DFT results

rev-vdW-DF2 run on CH2CHC on the Ni/Si-terminated NiSi(010) surface (b < a < c setting) (remark: this method missed its lab check) finished: E_f (vs. CH4(g), H2(g)) = 2.44 eV
scalar-relativistic r2SCAN run on Ba–Lu pair (neutral atoms, isolated), lowest-energy spin-unrestricted solution found finished: Nα − Nβ at R = 1.1 Å = 1, Nα − Nβ at R = 1.2 Å = 1, Nα − Nβ at R = 1.3 Å = 5, Nα − Nβ at R = 1.4 Å = 5, Nα − Nβ at R = 1.5 Å = 5, Nα − Nβ at R = 1.6 Å = 3
r²SCAN run on In dangling bond (backed by two As and one O) with added OH near the interface of HfO2 on In-terminated InAs(001), 0.2 Å beneath interface 1 in InAs, upper cation-terminated (001) InAs–HfO2 interface (remark: one site in one model; shallow levels aren't counted; a lower structure may be missing; the passivant also bonds to other atoms; a nearby site is lower; a lower state of another sort isn't counted) finished: sole stable charge state within the InAs band gap = 0.00 e
r²SCAN run on amorphous Ga-Zn oxide (Ga:Zn = 2:1), O atom (bonded to 1 Ga and 2 Zn; 3.16 Å from the defect) at an O vacancy holding one H (charge +1; as H on metal; the missing O was bonded to 3 Ga; nearest metals Ga at 1.8 Å, Ga at 2.0 Å, Ga at 2.3 Å, Zn at 3.2 Å and Ga at 3.3 Å) (remark: such values missed their lab check; a learned potential made the glass) finished: oxygen-17 quadrupolar coupling C_Q = -4.11 MHz, asymmetry ηQ of the quadrupole coupling tensor = 0.61
HSE06 run on β-Ga2O3 [C2/m], N on O's site, on the O site with 3 Ga neighbours at a mean 1.87 Å, net spin 1 μB at charge +2 and 0 μB at charge +1, in a metastable form at charge +2 (remark: one charge would lose its carrier to a band; such barriers missed their lab check, and real ones can be far lower) finished: classical electron capture barrier at charge +2 from the configuration coordinate diagram = 1.42 eV
BEEF-vdW on rev-vdW-DF2 geometries run on bare Cu(100), ordered monolayer of the phosphonic acid C10H6F17O3P (R-PO(OH)2 → RPO3H* + ½ H2, R = 1H,1H,2H,2H-perfluorodecyl), 2.63 molecules per nm², 1 per cell (remark: this kind of calculation missed its lab check; such changes were mostly too negative) finished: coating-induced work function change = 0.42 eV
r²SCAN run on wurtzite GaN with Mg on 16.7% of the cation sites and Zr on 16.7% of the cation sites, (0001) film at 0% biaxial strain, one quasi-random Ga32Mg8Zr8N48 cell, single domain (remark: the same calculation in r2SCAN+rVV10 missed its lab check) finished: substrate-clamped piezoelectric constant d33,f in the out-of-plane direction = 6.97 pm/V
LDA run on layered Ruddlesden-Popper perovskite Ba2HfO4, coherent (001) film at 0% biaxial strain, one I4/mmm domain, ideal R-P cell axes chosen so that a ≤ b, 0 K, strain held constant (remark: not checked against measurements) finished: effective dielectric constant perpendicular to the film plane over a ±1 MV/cm field range = 18.8, P_ind normal to the film (E = 1 MV/cm) = 1.57 μC/cm², out-of-plane Wst at 1 MV/cm = 0.79 J/cm³
r2SCAN ΔSCF on r2SCAN+rVV10 geometries run on adsorbate-free Mo (110) facet, surface Mo atom (bonded to 10 Mo, and to C of the adsorbate; 0.1 Å above the adsorbate-free surface's top heavy atom; one of 2 alike) beside intact adsorbed SiMe3(NHSiMe3), coverage = 0.89/nm2 (remark: its lab check passed, but had no case like this) finished: EB(Mo 3d5/2) (EF = 0, calibrated to one experimental line) = 227.72 eV, molybdenum 3d5/2 core-electron binding energy shift (ΔCEBE) from the same level in the substrate = -0.17 eV, Mo 3d5/2 XPS shift due to initial-state effects, measured from the substrate's own peak = -0.03 eV, final-state relaxation term in BE(Mo 3d5/2) − BE(substrate Mo 3d5/2) = -0.14 eV
DD-RSH-CAM run on B-Ta2O5 [C2/c], Mo_Ta defect finished: E_ZPL (hole capture, initial charge 0) = 3.25 eV, reorganisation energy λ for hole capture by a centre of charge 0 = 1.15 eV, avg. phonon energy (h⁺ capture at q = 0) = 86 meV, lower bound on the HR factor for hole capture at charge 0 = 13.4, classical hole capture barrier (q = 0) = 0.96 eV, PL peak position for radiative hole capture by the 0 charge state = 2.10 eV
HISS run on interstitial O in amorphous In-Ga-Zn oxide (In:Ga:Zn = 3:1:1), at a site where it rests at charge 0 as a peroxide ion, with O bonded to In at 2.23 Å, In at 2.26 Å, and O bonded to In at 2.08 Å, Ga at 2.14 Å (remark: a learned potential made the glass; not checked against measurements, and a related check on crystals missed; a single hole may be bound too weakly; one site in one model) finished: (0/-1) acceptor level below the conduction band = 0.07 eV, (-1/-2) double acceptor level below the conduction band = 1.23 eV, (0/-1) acceptor level above the valence band = 3.23 eV, (-1/-2) double acceptor level above the valence band = 2.07 eV
r2SCAN-D4//ωB97X-D3(BJ) run on gaseous MoI, name: molybdenum monoiodide (remark: not checked against measurements; includes a large, rough spin-orbit shift) finished: vertical IE = 8.08 eV, IE_ad = 7.83 eV
DD-RSH-CAM run on α-Al2O3, Mo_i defect (remark: the guest may have taken a host atom's site) finished: shortest Mo–O bond length, q = +5 = 1.79 Å, shortest Mo–O bond length, q = +4 = 1.88 Å, shortest Mo–O bond length, q = +3 = 2.00 Å
rev-vdW-DF2 run on HfI4 adsorbed on bare RuAl(110), coverage 1.00 per nm², intact (remark: partly dissociated, with a bond stretched by over 18%) finished: minimum Hf-Ru distance between adsorbate Hf and surface Ru = 2.52 Å
LDA run on Sn-doped, O-deficient polar orthorhombic Pca2_1 Hf0.5Zr0.5O2 with Sn on 6.25% of cation sites and uncompensated vacancies on 3.12% of O sites, unstressed, one Hf15Zr15Sn2O62 SQS, uniform polarization inversion, polar → tetragonal → reversed polar (remark: the same calculation in r2SCAN+rVV10 missed its lab check; the tetragonal structure is distorted; real films switch at far lower fields) finished: homogeneous-switching coercive field from the path's steepest slope, forward = 11.7 MV/cm, Ec,int from the path's maximum slope, backward direction = 7.3 MV/cm
detailed balance with unit sticking on rev-vdW-DF2 run on SiO on the (110) surface of tungsten (remark: this method missed its lab check on binding energies) finished: lg(k_des/s⁻¹) at T = 200 °C = -19.3, lg(k_des/s⁻¹) at T = 300 °C = -13.1, lg(k_des/s⁻¹) at T = 400 °C = -8.8
B2GP-PLYP-D3(BJ)//ωB97X-D3(BJ) run on gaseous PtS⁺, quartet, cation of: platinum monosulfide (remark: the doublet is spin-contaminated, so the true gap may differ much) finished: electronic energy of the doublet relative to the quartet = 0.17 eV
ωB97M-V//ωB97X-D3(BJ) run on breakup of free Mg(SH)2⁺ into the SH⁺ fragment ion and its neutral partner Mg(SH) (remark: not checked against measurements) finished: reaction energy for dissociation at 0 K = 4.68 eV
LDA run on Al0.67Sc0.33N constrained to the flat-layered hexagonal structure and containing 12.5% Mg on a cation basis plus compensating V_N on 4.17% of the N sublattice, unstressed, disorder represented by a single Al26Sc16Mg6N46 quasirandom cell (remark: not checked against measurements) finished: energy referenced to the wurtzite polymorph = -17.8 meV per formula unit
PBEsol on rescaled r2SCAN geometries (VASP) run on Ge [Fd-3m], potassium interstitial at a coherent twin boundary (CTB) lying on (111), charge state +1 (remark: not checked against measurements) finished: E_seg at the most favorable fault site, negative for attraction to the fault = -1.161 eV
r2SCAN-D4//ωB97X-D3(BJ) run on gas-phase dissociation PCl2(NHtBu) → PCl(NHtBu) + Cl (remark: not checked against measurements) finished: bond strength (BDE, 0 K) = 3.42 eV
HSE06 ΔSCF on r2SCAN+rVV10 geometries run on dried amorphous SiO2 surface with strained, exposed Si and a free OH density of 1.4 nm⁻², Si atom (in Cl5Si2; bonded to 3 Cl and Si) of reacted Si2Cl6 (split into Cl5Si2 (on O) and Cl (on Si)), coverage = 0.69/nm2 (remark: its lab check passed, but had no case like this; one small patch, and a learned potential made the glass; the surface is metastable, as it has a lower form; other products may be lower) finished: EB(Si 2p3/2) (adsorbate-free surface E_vac = 0, calibrated to one experimental line) = 108.81 eV, silicon 2p3/2 core-electron binding energy shift (ΔCEBE) from the same level in the substrate = -0.04 eV
ωB97X-D3(BJ) run on gas-phase proton-transfer reaction GeH4 + HCl → GeH3Cl + H2 finished: r(Ge–H) of the reacting bond in the first reactant = 1.53 Å, Mayer's bond order for the reacting germanium-hydrogen bond in the first-listed reactant = 0.96, q_Hirshfeld(Ge) in the first reactant = 0.24 e, length of the reacting H–Cl bond in the second reactant = 1.28 Å, second-reactant Mayer bond order for the H–Cl bond that undergoes reaction = 0.99
r2SCAN+rVV10 run on H-terminated Si(100)-(2×1), one H per dimer atom, etch step H2O2(g) → H2O (near the surface, with no covalent bond to it) + O (on its neighbour Si and the site's own Si), with the surface's Si-Si (the named bond) parted (the first reaction of H2O2 near the Si-Si back bond of (*Si)2Si(OH)2; once the site has reacted with 1 H2O), A = 1.18 nm² per surface cell (remark: this method missed its lab check on barriers; another bond may react more easily) finished: activation energy from the adsorbed state = 0.68 eV, energy of the TS referenced to the separated reactants = 0.08 eV, transition-state energy relative to the final state, ETS − EFS = 5.88 eV